DFT results

crystal & space group & case & theory & remark & result \\
\hline
Co4N & Pm-3m & +2.4% biaxial strain in the (001) plane, other dimensions held & r2SCAN & without LO-TO splitting & top zone-centre optical mode 679 cm⁻¹ \\
BaAg$_{2}$As$_{4}$ & Fddd & cell parameters taken from BaAg$_{2}$P$_{4}$ & PBEsol & without LO-TO splitting & top zone-centre optical mode 239 cm⁻¹ \\
ordered Sc$_{0.5}$In$_{0.5}$N & I4$_{1}$/amd & external pressure of 5 GPa & r2SCAN & - & volume 11.8 Å3/atom \\
MoN & R3m & - & optB88-vdW & - & density of electronic states g(E) within roughly 0.2 eV on either side of the Fermi level 0.428 states/eV per atom; mean carrier speed at the Fermi energy 5.961 10⁵ m/s \\
In4GaP3Bi2 & Imm2 & - & PBEsol & - & density of electronic states g(E) within roughly 0.2 eV on either side of the Fermi level 0.099 states/eV per atom \\
HfCuAg & I4mm & - & r2SCAN & - & bulk resistivity × MFP, basal plane 15.46 10⁻¹⁶ Ω m²; (ρλ)_c 41.50 10⁻¹⁶ Ω m² \\
CuBS$_{2}$ & I$\bar{4}$2d & - & PET-OMAD-S (machine-learned potential) & - & G$_{VRH}$ 63.52 GPa; Hill-averaged Young's modulus 162.3 GPa; elastic stiffness constant C$_{11}$ 183.8 GPa; elastic stiffness constant C$_{12}$ 95.11 GPa; elastic stiffness constant C$_{13}$ 92.55 GPa; elastic stiffness constant C$_{33}$ 169.2 GPa \\
MgYCu$_{2}$ & P6$_{3}$/mmc & - & PET-OMat-S (machine-learned potential) & - & elastic stiffness constant C$_{44}$ 25.29 GPa; Hill-averaged Poisson ratio 0.344; longitudinal acoustic velocity (polycrystalline average) 4.287 km s⁻¹; transverse sound velocity v$_{t}$ of the polycrystalline aggregate 2.093 km s⁻¹; θ$_{D}$ from elastic constants 263.9 K \\
PbTe$_{2}$ & I4/mcm & [110], [001] shear strain component = +4.5% & SevenNet-0 (machine-learned potential) & - & energy relative to the unstrained structure 3.288 meV/atom; shear stress 0.692 GPa \\
VNO & I4$_{1}$md & - & PBEsol & - & conduction-band effective mass 0.40 m_0 \\
ZrTiAg & I4mm & +1% uniaxial strain along [100] & EAM (force field) & without LO-TO splitting & top zone-centre optical mode 222 cm⁻¹ \\
Sn$_{4}$SSe$_{2}$Te & P2/m & - & HISS & - & calculated electronic band gap 0.00 eV \\
ZrAu$_{5}$Sb & P4/mmm & - & PBEsol & without LO-TO splitting & top zone-centre optical mode 178 cm⁻¹ \\
RbInO$_{2}$ & R$\bar{3}$m & - & PBEsol+D3 & - & elastic stiffness constant C$_{33}$ 175.7 GPa; elastic stiffness constant C$_{44}$ 44.46 GPa; Hill-averaged Poisson ratio 0.275; longitudinal acoustic velocity (polycrystalline average) 5.083 km s⁻¹; transverse sound velocity v$_{t}$ of the polycrystalline aggregate 2.831 km s⁻¹; θ$_{D}$ from elastic constants 379.1 K \\
NaClF$_{6}$ & R$\bar{3}$ & - & PBE0-1/3 & - & lowest Γ-point phonon frequency excluding acoustic modes (imaginary reported as negative) -158.6 cm⁻¹ \\
MAX-phase niobium germanium carbide & - & - & PBEsol+DMFT & - & long-time d-shell moment in the paramagnet (maximum over sites) 0.063 Bohr magnetons; largest equal-time local magnetic moment of any d shell 1.692 Bohr magnetons; quasiparticle mass renormalisation 1.059 \\